Simulation summary

- Ba2EuBiO6 [P-1]: r2SCAN shifted to the HSE06 gap refractive index in the long-wavelength limit 1.95, ε_inf 3.82, refractive index at a wavelength of 589 nm 1.99, static electronic birefringence 0.013, Δn at 589 nm 0.021, Abbe coefficient 32
- Cl₄GdH₂Nd [P6̄m2, #187]: r2SCAN+rVV10 shifted to the HSE06 gap refractive index in the long-wavelength limit 1.91, ε_inf 3.64, refractive index at a wavelength of 589 nm 1.94, static electronic birefringence 0.121, Δn at 589 nm 0.133, Abbe coefficient 38
- magnesium iron fluoride (MgFeF₅) [P2₁/c, #14]: r2SCAN+U shifted to the HSE06 gap refractive index in the long-wavelength limit 1.48, ε_inf 2.20, refractive index at a wavelength of 589 nm 1.50, static electronic birefringence 0.034, Δn at 589 nm 0.037, Abbe coefficient 45
- potassium lithium beryllium arsenide (KLiBe₂As₂) [P3̄m1, #164]: r2SCAN shifted to the HSE06 gap refractive index in the long-wavelength limit 2.70, ε_inf 7.28, refractive index at a wavelength of 589 nm 3.16, static electronic birefringence 0.217, Δn at 589 nm 0.358, optical absorption edge at 1 μm⁻¹ (direct transitions only) 2.37 eV
- lanthanum neptunium chloride (LaNpCl₆) [P6̄, #174]: r2SCAN+rVV10 shifted to the HSE06 gap refractive index in the long-wavelength limit 1.85, ε_inf 3.42, refractive index at a wavelength of 589 nm 1.88, static electronic birefringence 0.035, Δn at 589 nm 0.037, Abbe coefficient 47
- orthorhombic AgTaO3 [Cmcm]: r2SCAN shifted to the HSE06 gap refractive index in the long-wavelength limit 2.29, ε_inf 5.26, refractive index at a wavelength of 589 nm 2.38, static electronic birefringence 0.007, Δn at 589 nm 0.010, Abbe coefficient 18
- SrBePaN3 [P21/m]: r2SCAN shifted to the HSE06 gap refractive index in the long-wavelength limit 2.41, ε_inf 5.80, refractive index at a wavelength of 589 nm 2.53, static electronic birefringence 0.259, Δn at 589 nm 0.302, Abbe coefficient 14
- CsS₂SeTi [P1̄, #2]: r2SCAN+rVV10 shifted to the HSE06 gap refractive index in the long-wavelength limit 2.47, ε_inf 6.10, refractive index at a wavelength of 589 nm 3.01, static electronic birefringence 0.594, Δn at 589 nm 1.274, optical absorption edge at 1 μm⁻¹ (direct transitions only) 1.95 eV
- sodium calcium cerium selenide (Na₂Ca₃CeSe₆) [C2/m, #12]: r2SCAN+rVV10 shifted to the HSE06 gap refractive index in the long-wavelength limit 2.39, ε_inf 5.70, refractive index at a wavelength of 589 nm 2.78, static electronic birefringence 0.083, Δn at 589 nm 0.178, optical absorption edge at 1 μm⁻¹ (direct transitions only) 2.22 eV
- lead manganese bromide (Pb₂MnBr₆) [C2/m, #12]: r2SCAN+U+rVV10 shifted to the HSE06 gap refractive index in the long-wavelength limit 2.22, ε_inf 4.92, refractive index at a wavelength of 589 nm 2.32, static electronic birefringence 0.030, Δn at 589 nm 0.034, Abbe coefficient 17
- CaAc2H8 [Immm]: r2SCAN shifted to the HSE06 gap refractive index in the long-wavelength limit 2.23, ε_inf 4.98, refractive index at a wavelength of 589 nm 2.35, static electronic birefringence 0.056, Δn at 589 nm 0.079, optical absorption edge at 1 μm⁻¹ (direct transitions only) 3.47 eV
- rubidium cerium uranium oxide (Rb₂CeU₃O₁₂) [R3̄m, #166]: r2SCAN shifted to the HSE06 gap refractive index in the long-wavelength limit 1.97, ε_inf 3.87, refractive index at a wavelength of 589 nm 2.04, static electronic birefringence 0.028, Δn at 589 nm 0.025, Abbe coefficient 18
- C₁₄H₁₂ClN₃OS [P1̄, #2]: r2SCAN+rVV10 shifted to the HSE06 gap refractive index in the long-wavelength limit 1.88, ε_inf 3.53, refractive index at a wavelength of 589 nm 1.96, static electronic birefringence 0.538, Δn at 589 nm 0.636, Abbe coefficient 14
- silver fluoride (Ag₂F₅) [P1̄, #2]: r2SCAN shifted to the HSE06 gap refractive index in the long-wavelength limit 2.36, ε_inf 5.58, refractive index at a wavelength of 589 nm 3.36, static electronic birefringence 0.741, Δn at 589 nm 1.811, optical absorption edge at 1 μm⁻¹ (direct transitions only) 1.89 eV
- C₁₈H₁₂F₄I₂N₂ [P1̄, #2]: r2SCAN+rVV10 shifted to the HSE06 gap refractive index in the long-wavelength limit 1.82, ε_inf 3.31, refractive index at a wavelength of 589 nm 1.87, static electronic birefringence 0.492, Δn at 589 nm 0.552, Abbe coefficient 23
- CoRhIO6 [P-31c]: r2SCAN shifted to the HSE06 gap refractive index in the long-wavelength limit 2.38, ε_inf 5.68, refractive index at a wavelength of 589 nm 2.52, static electronic birefringence 0.274, Δn at 589 nm 0.333, optical absorption edge at 1 μm⁻¹ (direct transitions only) 3.14 eV